When one impact of a neutral 25 eV Ar atom on Si(100)-(2×1), with one H on each dimer atom, after adding 2.5 HCl per nm² (incident along the normal, on a line that passes 0.89 Å from H 0.8 Å below the top and 0.40 Å from Si 2.1 Å below the top, slab at 0 K, depths below the host's highest atom, negative above it) is calculated with r2SCAN molecular dynamics (remark: one trajectory, not a mean), the depth of the projectile at t = 35.1 fs is 1.12 angstrom, the depth of the projectile at t = 56.8 fs is 1.56 angstrom, the depth of the projectile at t = 131.9 fs is 1.53 angstrom, the depth of the projectile at t = 209.3 fs is 0.51 angstrom, the depth of the projectile at t = 296.5 fs is -1.26 angstrom and the depth of the projectile at t = 353.7 fs is -2.46 angstrom.

We ran r2SCAN molecular dynamics on one impact of a neutral 25 eV H atom on bare MgO(100) slab (at normal incidence, trajectory 1.09 Å from an outermost O and 1.11 Å from an outermost Mg, 0 K substrate, depths referenced to the uppermost host atom, positive downward, negative above it) (remark: the slab is thin for this impact; one trajectory, not a mean) and found that its depth of the projectile at t = 34.1 fs is 13.37 angstrom.

We ran r2SCAN molecular dynamics on one impact of a neutral 25 eV F atom on adsorbate-free Ru(0001) (normal impact, in-plane distance from the aim point 0.77 Å for outermost-layer Ru and 1.30 Å for Ru at depth 2.0 Å, sample at 0 K, depths referenced to the topmost host atom, negative outward) (remark: one trajectory, not a mean) and found that its depth of the projectile at t = 28.3 fs is -1.17 angstrom, its depth of the projectile at t = 33 fs is -1.50 angstrom, its depth of the projectile at t = 37.6 fs is -1.85 angstrom, its depth of the projectile at t = 46.8 fs is -2.51 angstrom and its depth of the projectile at t = 51.6 fs is -2.81 angstrom.

We ran r2SCAN molecular dynamics on one impact of a neutral 50 eV Ne atom on fluorinated m-HfO$_{2}$(-111) slab with F coverage of 18.3 nm⁻² (normal incidence, aimed 0.1 Å from the highest Hf atom, on a line passing 0.54 Å from an F 1.8 Å above the top and 0.10 Å from an Hf at the top, slab at 0 K, depths below the host's highest atom, negative above it) (remark: one trajectory, not a mean) and found that its depth of the projectile at t = 26 fs is -1.46 angstrom, its depth of the projectile at t = 46.9 fs is -1.69 angstrom, its depth of the projectile at t = 66.9 fs is -2.45 angstrom, its depth of the projectile at t = 80.2 fs is -3.09 angstrom and its depth of the projectile at t = 100 fs is -4.12 angstrom.

When one impact of a neutral 50 eV Ar atom on bare W(110) (incident along the normal, on a line that passes 1.57 Å from W at the top and 1.69 Å from W at the top, slab at 0 K, depths below the host's highest atom, negative above it) is calculated with r2SCAN molecular dynamics (remark: one trajectory, not a mean), the depth of the projectile at t = 108.4 fs is -4.05 angstrom.

When one impact of a neutral 25 eV Cl atom on NH$_{2}$- and NH-terminated a-Si$_{3}$N$_{4}$ (rearranged structure) (0° off-normal, 0 K slab, initial line of flight 1.12 Å from N (z = 4.2 Å) and 0.41 Å from Si (z = 5.2 Å), depth z positive into the slab from the outermost host atom) is calculated with r2SCAN molecular dynamics (remark: one trajectory, not a mean; a learned potential made the glass), the depth of the projectile at t = 0.8 fs is -1.04 angstrom, the depth of the projectile at t = 6.1 fs is -0.41 angstrom, the depth of the projectile at t = 11.4 fs is 0.22 angstrom, the depth of the projectile at t = 16.8 fs is 0.85 angstrom, the depth of the projectile at t = 22.1 fs is 1.48 angstrom and the depth of the projectile at t = 27.5 fs is 2.11 angstrom.

We ran r2SCAN molecular dynamics on one impact of a neutral 15 eV Ar atom on GaN(0001) at an Cl coverage of 3/4 relative to the outermost Ga atoms (incidence: normal, impact parameters: 1.42 Å (Cl, 1.8 Å above origin) and 0.16 Å (Ga, 0.1 Å below origin), slab temperature: 0 K, depth origin: topmost host atom, positive downward) (remark: one trajectory, not a mean) and found that its depth of the projectile at t = 1.3 fs is -5.24 angstrom, its depth of the projectile at t = 8.9 fs is -4.59 angstrom, its depth of the projectile at t = 16.6 fs is -3.94 angstrom, its depth of the projectile at t = 24.7 fs is -3.30 angstrom, its depth of the projectile at t = 30.3 fs is -2.93 angstrom and its depth of the projectile at t = 34.4 fs is -2.68 angstrom.

We ran r2SCAN molecular dynamics on one impact of a neutral 25 eV Ar atom on Mo(110)-(2×1)-O, 0.5 ML O in threefold hollow sites (impinging along the normal 0.1 Å from the top atom (O), path 0.10 Å from O raised 1.1 Å above the top and 1.65 Å from Mo at the top, 0 K substrate, depth positive below the host's top atom, negative above) (remark: one trajectory, not a mean) and found that its depth of the projectile at t = 1.2 fs is -4.44 angstrom, its depth of the projectile at t = 7.1 fs is -3.79 angstrom, its depth of the projectile at t = 13.1 fs is -3.14 angstrom, its depth of the projectile at t = 19.6 fs is -2.50 angstrom, its depth of the projectile at t = 24.6 fs is -2.15 angstrom and its depth of the projectile at t = 32.8 fs is -1.84 angstrom.